Simulation summary

DD-PBE0 + transition-state theory with r2SCAN prefactors run on interstitial hydrogen in amorphous indium gallium zinc oxide (In:Ga:Zn = 1:3:6), 154-atom supercell, sample 6 (remark: a learned potential made the glass; the activation energy is too high, to judge by measurements) finished: log10 of the defect diffusion coefficient in cm²/s for charge state +1 at 100 °C = -14.3, log10 of the defect diffusion coefficient in cm²/s for charge state +1 at 200 °C = -11.6, log10 of the defect diffusion coefficient in cm²/s for charge state +1 at 300 °C = -9.8, log10 of the defect diffusion coefficient in cm²/s for charge state +1 at 400 °C = -8.6
r²SCAN run on wurtzite GaN in P63mc, As on N's site next to interstitial H, charge -1, Cs symmetry, local vibrational mode: the 3rd highest of 3 finished: harmonic vibrational frequency = 1212 cm^-1, harmonic LVM frequency ω after D-for-H substitution at the defect = 897 cm^-1
r2SCAN+rVV10 run on Pd adatom on a free-standing 1H-MoS2 monolayer with a V_S2 column vacancy (top and bottom S of the same column missing), at its final position after adsorption (remark: this method missed its lab check) finished: absolute out-of-plane displacement from the sheet mid-plane = 2.04 Å
r2SCAN-D4//ωB97X-D3(BJ) run on reaction CH2FBr(g) + e⁻ → CH2Br⁺(g) + F(g) + 2e⁻ finished: thermodynamic threshold energy at 0 K = 13.32 eV
PBEsol ΔSCF on r2SCAN+rVV10 geometries run on (0001) face of SiC (4H polytype) in which every outermost silicon atom carries one hydrogen atom, O atom (in OH; bonded to H, and to Si of the surface) of reacted atomic O (turned into OH (with H from the slab, on Si)), areal coverage of 1.02 per square nanometer (remark: other products may be lower) finished: E_B(O 1s) (adsorbate-free surface E_vac = 0, calibrated to one experimental line) = 537.29 eV
r2SCAN+rVV10 run on clean α-Al2O3(0001) surface with an adsorbed Rh_4 cluster, prior to any reaction with the substrate (remark: this method missed its lab check; the flat form isn't level) finished: energy of the heaped or upright form less the flat-lying form = 0.32 eV
ωB97M-V//ωB97X-D3(BJ) run on InCl(OH)⁻(g) → InCl(g) + OH⁻(g) (remark: not checked against measurements) finished: dissociation energy D_0 = 2.85 eV
r2SCAN on r2SCAN+rVV10 geometries run on clean (110)-oriented NiAl surface, intact adsorbed SiH3Cl, areal coverage of 1.08 per square nanometer (remark: partly dissociated, with a bond stretched by over 18%; at best metastable, as a reacted form is lower) finished: Φ (with adsorbate) = 4.81 eV
transition-state theory with Eckart tunneling on ωB97M-V//ωB97X-D3(BJ) run on gas-phase ligand exchange NiCp2 + Al(CH3)3 → Ni(CH3)Cp + Al(CH3)2Cp (remark: not checked against measurements; one step's saddle wasn't found in DFT) finished: log10(k_∞/k_coll) at 100 °C = -13.2, log10(k_∞/k_coll) at 200 °C = -10.1, log10(k_∞/k_coll) at 300 °C = -8.7, log10(k_∞/k_coll) at 400 °C = -8.1
HISS run on interstitial H2O (molecular or as 2 OH) in low-density amorphous InGaZnO4 (ρ = 5.53 g/cm³), at a site beside a void where it rests at charge 0 as two hydroxyls, with O bonded to Ga at 1.97 Å, In at 2.15 Å, and O bonded to Ga at 1.93 Å, In at 2.16 Å (remark: a learned potential made the glass; not checked against measurements, and a related check on crystals missed; one site in one model) finished: total energy of the two-hydroxyl configuration minus that of the molecular configuration = -0.11 eV
r2SCAN-D4//ωB97X-D3(BJ) run on H atom loss from gaseous SbH3 to form SbH2 (remark: not checked against measurements) finished: bond dissociation energy at 0 K = 2.73 eV
r²SCAN run on trigonal Ta2N in P-31m, N-site Si (SiN), energetically preferred inequivalent site, rich-limit μ set by the bulk elements or by vacancies forming spontaneously, secondary compounds excluded (remark: not checked against measurements) finished: solution energy of Si under Ta-rich conditions, relative to bulk Si = 2.07 eV, solution energy of Si under N-rich conditions, relative to bulk Si = 5.15 eV